First-principles data

Within HSE06, a (110)-oriented melilite-type Sr$_2$CoGe$_2$O$_7$ surface (GeO termination above 2 O, from the bulk band edges) is found to have an electron affinity χ of 2.3 eV.